First-principles data

Rb2NaNbO4 (Pmmn) by hybrid DFT (HSE06) → theoretical min. direct gap 5.19 eV, calculated density 3.57 g/cc
K2PtO2 (I4/mmm) by hybrid DFT (HSE06) → theoretical min. direct gap 2.41 eV
BaAgAsS3 (P21/c) by hybrid DFT (HSE06) → theoretical min. direct gap 2.85 eV
Al2Te2Se (Cc) by hybrid DFT (HSE06) → theoretical min. direct gap 2.18 eV, theoretical E_gap with SO coupling 2.07 eV
KBaBiHfO6 (F-43m) by DFT (r2SCAN) → theoretical min. direct gap 1.94 eV
Cu3WAsSe3 (R3m) by hybrid DFT (HSE06) → theoretical min. direct gap 2.01 eV, theoretical E_gap with SO coupling 1.46 eV
Ir4Si3As2Te3 (Pc) by r2SCAN+rVV10 → theoretical min. direct gap 0.75 eV
Rb3SiH3S2 (I4cm) by hybrid DFT (HSE06) → theoretical min. direct gap 4.21 eV, theoretical E_gap with SO coupling 4.09 eV, calculated density 2.49 g/cc, energy above the convex hull of competing phases 35 meV per atom
LuY2CuO6 (P2/c) by hybrid DFT (HSE06) → theoretical min. direct gap 2.46 eV
MgIn14TcO24 (P1) by hybrid DFT (HSE06) → theoretical min. direct gap 2.18 eV
CaY2O4 (Fd-3m) by hybrid DFT (HSE06) → theoretical min. direct gap 5.93 eV
Ba3In2O6 (I4/mmm) by hybrid DFT (HSE06) → theoretical min. direct gap 2.84 eV
MgTi2O3 (R-3m) by hybrid DFT (HSE06) → theoretical min. direct gap 1.18 eV
Ba4Sb2O (Pnma) by hybrid DFT (HSE06) → theoretical min. direct gap 1.80 eV
La2MgNiO6 (R-3) by hybrid DFT (HSE06) → theoretical min. direct gap 2.93 eV
LiSnN (P63mc) by hybrid DFT (HSE06) → theoretical min. direct gap 2.36 eV
Ga(NH3)(NH2)F2 (Aem2) by hybrid DFT (HSE06) → theoretical min. direct gap 5.62 eV
2H-silicon carbide by DFT (r2SCAN) → theoretical min. direct gap 4.47 eV; vs experimental value: SiC (3C, F-43m): smallest direct gap 6.0 eV (298 K)
K2H6C3(HCO3)2 (C2/c) by hybrid DFT (HSE06) → theoretical min. direct gap 6.91 eV
ordered Rb0.5K0.5Si (P-42c) by hybrid DFT (HSE06) → theoretical min. direct gap 1.89 eV
Cu2InAlO4 (P2/c) by hybrid DFT (HSE06) → theoretical min. direct gap 2.42 eV, theoretical E_gap with SO coupling 2.36 eV
Y4Hf3O12 (P-1) by DFT (r2SCAN) → theoretical min. direct gap 5.20 eV
Sc2Ga4O9 (C2/m) by hybrid DFT (HSE06) → theoretical min. direct gap 4.75 eV, theoretical E_gap with SO coupling 4.75 eV
KNaGe2O3 (R32) by DFT (r2SCAN) → theoretical min. direct gap 2.11 eV
Sr2Ca4Zn2As2Se5 (R-3m) by r2SCAN+rVV10 → theoretical min. direct gap 1.02 eV
antifluorite rubidium selenide by hybrid DFT (HSE06) → theoretical min. direct gap 3.06 eV, theoretical E_gap with SO coupling 2.64 eV
Li2BaBi4O12 (C2/m) by r2SCAN+rVV10 → theoretical min. direct gap 1.85 eV
RaSi (P212121) by hybrid DFT (HSE06) → theoretical min. direct gap 0.25 eV
ordered Sc0.5Al0.5N (R-3m) by hybrid DFT (HSE06) → theoretical min. direct gap 3.90 eV, calculated density 4.25 g/cc, energy above the convex hull of competing phases 169 meV per atom
Ga2Ge2O7 (P2/m) by hybrid DFT (HSE06) → theoretical min. direct gap 3.83 eV
Rb3Zr2I7 (P2/m) by hybrid DFT (HSE06) → theoretical min. direct gap 0.91 eV
Li2Mo3S4 (P-1) by hybrid DFT (HSE06) → theoretical min. direct gap 2.29 eV, theoretical E_gap with SO coupling 2.11 eV